Computed values

At the HSE06 on r2SCAN geometries level, an In atom (bonded to 6 O at 2.14 to 2.32 Å) in a-InGaZnO$_{4}$ at a low density of 5.53 g/cm³ (pristine structure from quench run 7) (remark: such values missed their lab check, which had only other elements; a learned potential made the glass; the sign means little, as η is near 1) shows a ¹¹⁵In quadrupolar coupling constant C_Q of 158 MHz.